Computed values

r2SCAN+D3(BJ) run on C34H24O2 [C2/c] finished: ΔE_f = -0.07 eV/atom